DFT results

## Ba3CaGe2O8 (No. 164)
rigid-ion Morse (force field) results
frequency of the lowest Γ-point optical mode (negative values denote imaginary frequencies): 26.38 cm-1

## ordered BaCl1.5Br0.5 (No. 164)
hybrid DFT (HSE06) results
conduction-band effective mass: 0.44 m₀

## La2RhIn8 (No. 123), +2.25% [001]/[110] shear strain
PET-OMat-S (machine-learned potential) results
strain energy per atom: 1.299 meV/atom
shear stress τ: 0.722 GPa

## RuCo6Ag3 (No. 156)
DFT (LDA) results
computed bandgap: 0.0 eV

## Pd3Ag2 (No. 123), biaxially strained by +2% in the (001) plane, cell otherwise fixed
DFT (r2SCAN) results
average DOS within approximately ±0.2 eV of the Fermi level: 0.795 states/eV per atom
strain energy per atom: 11.68 meV/atom
average of the two in-plane principal stresses (tension taken as positive): 5.401 GPa

## BaHfSb2O8 (No. 164)
hybrid DFT (HSE06) results
remark: doubtful: it includes the strain energy of another functional's geometry
E_f: -2.1 eV per atom

## MgPbZn2Se4 (No. 121)
DFT (r2SCAN) results
remark: without LO-TO splitting
highest optical phonon frequency at Γ: 297 cm-1

## Fe3Sn2 (No. 166)
MACE-MPA-0 (machine-learned potential) results
V/N: 16 A^3/atom

## Pd4AgGa (No. 65)
DFT (r2SCAN) results
computed bandgap: 0.0 eV

## TiCoPtZn (I-4m2)
hybrid DFT (HSE06) results
magnetic moment: 0.0 μ_B/atom

## KRuO3 (No. 14), +0.5% (001) biaxial strain
hybrid DFT (HSE06) results
V/N: 20 A^3/atom

## Gd2Pd6In (No. 164), -0.75% strain applied along the [0001] axis
DFT (r2SCAN) results
V/N: 19 A^3/atom

## V4CrMn (No. 123), +2.4% (100) biaxial strain
DFT-PBEsol results
V/N: 13 A^3/atom

## Zr5MoSi4 (P4/m)
PET-OMAD-S (machine-learned potential) results
second-order elastic constant C44: 101.1 GPa
Voigt-Reuss-Hill Poisson ratio ν_VRH: 0.245
longitudinal sound velocity vl (polycrystalline): 6.316 km/s
polycrystalline transverse sound velocity: 3.671 km/s
elastic-constant Debye temperature TD: 467.4 K

## AgMnTiS4 (No. 74), biaxially strained by +3% in the (001) plane, cell otherwise fixed
hybrid DFT (HSE06) results
largest local magnetic moment (spin contribution): 4.094 μ_B

## Cs2NaP (P63/mmc)
BLYP+D3(BJ) results
second-order elastic constant C33: 15.20 GPa
second-order elastic constant C44: 12.64 GPa
Voigt-Reuss-Hill Poisson ratio ν_VRH: 0.263
longitudinal sound velocity vl (polycrystalline): 2.748 km/s
polycrystalline transverse sound velocity: 1.558 km/s
elastic-constant Debye temperature TD: 155.0 K